formula	system	method	remark	result
H interstitial in amorphous In-Ga-Zn-O (In:Ga:Zn = 2:1:1)	171-atom model no. 1	HISS	a learned potential made the glass; not checked against measurements	transition level below conduction band (+1/-1, between each charge's most stable site, counting only the hydride at -1) -0.49 eV; transition level below conduction band (+1/-1, between each charge's most stable site) -0.29 eV
F on O's site in amorphous In-Ga-Zn oxide (In:Ga:Zn = 1:4:1)	at an O site originally bonded to Ga at 1.87 Å, Ga at 2.10 Å, In at 2.18 Å	HISS	a learned potential made the glass; not checked against measurements; one site in one model	transition level below conduction band (+1/-1) -0.69 eV
N_O in amorphous In-Zn oxide (In:Zn = 2:1)	O site, first-shell In at 2.07, 2.15, 2.23 and 2.52 Å in the undefected cell	DFT-r2SCAN	a learned potential made the glass; not checked against measurements, and a related check on crystals missed; the RPA puts such levels lower in energy; one site in one model	transition level below conduction band (+1/-1) 0.01 eV
O2 molecule at an interstitial site in amorphous InGaZnO with an In:Ga:Zn ratio of 2:1:2	site by a void, relaxed structure for q = 0: triplet O2, zero metal coordination on each O	DFT-r2SCAN	a learned potential made the glass; not checked against measurements, and a related check on crystals missed; one site in one model	transition level below conduction band (0/-1) 0.19 eV
F_O in a-InGaZnO4	O site, defect-free cell: d(O–Ga) = 1.85 Å, d(O–Zn) = 2.05 Å, d(O–In) = 2.16, 2.55 Å	DFT-r2SCAN	a learned potential made the glass; not checked against measurements; one site in one model; in a larger cell the conduction band may take its electrons	transition level below conduction band (+1/-1) -0.85 eV
an adatom of Cl on free-standing monolayer h-BN	-	r²SCAN+rVV10+SOC	the conduction band edge is a weakly bound state; such values missed their lab check	transition level below conduction band (+1/0) 6.09 eV; transition level below conduction band (0/-1) 3.47 eV
peroxide O-O dimer (self-trapped holes, defect charge +2) in amorphous In-Zn-O (1:2 In:Zn)	on atoms within a few Å of an O site at the top of the valence band, originally bonded to Zn at 1.89 Å, Zn at 2.00 Å, In at 2.17 Å, In at 2.51 Å	DFT-HSE06	a learned potential made the glass; not checked against measurements, and a related check on crystals missed; one site in one model; includes a lasting rearrangement of the glass	transition level below conduction band (+2/0) 1.40 eV; transition level above valence band (+2/0) 0.61 eV
substitutional F at the O site in a-InGaZnO with In:Ga:Zn = 1:1:4	oxygen site, nearest neighbors in the defect-free cell: Ga 1.84 Å, Zn 1.99 Å, In 2.18 Å, Zn 2.25 Å	HSE06 (relaxed in HSE06)	a learned potential made the glass; not checked against measurements; one site in one model; in a larger cell the conduction band may take its electrons	transition level below conduction band (+1/-1) -0.29 eV
F_O in amorphous In-Ga oxide (In:Ga = 1:2)	O site with d(O–Ga) = 1.84 Å and d(O–In) = 2.11, 2.19 Å in the defect-free cell	DFT-r2SCAN	a learned potential made the glass; not checked against measurements; one site in one model	transition level below conduction band (+1/-1) -0.44 eV
substitutional Cl at the O site in a-InGaZnO with In:Ga:Zn = 1:3:6	O site with d(O–Ga) = 1.82 Å and d(O–Zn) = 1.87, 1.94 Å in the defect-free cell	DD-PBE0	a learned potential made the glass; not checked against measurements; one site in one model; the ion has left its site, so it's more like an interstitial near a neutral vacancy	transition level below conduction band (+1/-1) 0.38 eV
F_O in amorphous In-Ga oxide (In:Ga = 3:1)	O site, first coordination shell in the undefected structure: 2 Ga (1.81, 1.99 Å) + 1 In (2.10 Å)	DFT-r2SCAN	a learned potential made the glass; not checked against measurements; one site in one model; in a larger cell the conduction band may take its electrons; includes a lasting rearrangement of the glass	transition level below conduction band (+1/-1) -1.14 eV
interstitial O in amorphous In-Zn oxide (In:Zn = 1:3)	at a site where it rests at charge 0 as a peroxide ion, with O bonded to Zn at 1.99 Å, In at 2.20 Å, In at 2.52 Å, and O bonded to Zn at 1.95 Å, In at 2.14 Å	DFT-r2SCAN	a learned potential made the glass; not checked against measurements, and a related check on crystals missed; a single hole may be bound too weakly; one site in one model	transition level below conduction band (0/-1) 0.20 eV; transition level below conduction band (-1/-2) 0.38 eV; transition level above valence band (0/-1) 0.82 eV; transition level above valence band (-1/-2) 0.63 eV
substitutional F at the O site in a-InGaZnO with In:Ga:Zn = 2:3:1	O site, first shell in the undefected cell: 2 Ga at 1.94, 2.06 Å + 2 In at 2.23, 2.37 Å	DFT-HSE06	a learned potential made the glass; not checked against measurements; one site in one model	transition level below conduction band (+1/-1) -0.81 eV
hole-induced peroxide defect (self-trapped holes, net charge +2) in amorphous In-Ga-Zn oxide of atomic ratio In:Ga:Zn = 5:1:3	mean value for sites at the upper edge of the valence band	DD-PBE0	a learned potential made the glass; not checked against measurements, and a related check on crystals missed	transition level below conduction band (+2/0) 1.59 eV; transition level above valence band (+2/0) 1.25 eV
O interstitial in an amorphous Ga-Zn mixed oxide (Ga:Zn = 1:5 by moles of metal)	peroxo species when q = 0, r(O–Zn) = 1.99, 2.02 Å and, for the partner atom, r(O′–Zn) = 2.05, 2.12 Å	HSE06 (relaxed in HSE06)	a learned potential made the glass; not checked against measurements, and a related check on crystals missed; one site in one model	transition level below conduction band (0/-1) 1.23 eV; transition level below conduction band (-1/-2) 1.23 eV; transition level above valence band (0/-2) 1.29 eV; transition level above valence band (0/-1) 1.30 eV; transition level above valence band (-1/-2) 1.29 eV
Cl on O's site in amorphous In-Ga oxide (In:Ga = 1:5)	at an O site originally bonded to Ga at 1.91 Å, Ga at 2.06 Å, Ga at 2.07 Å, In at 2.33 Å	HISS	a learned potential made the glass; not checked against measurements; one site in one model; includes a lasting rearrangement of the glass	transition level below conduction band (+1/-1) -0.45 eV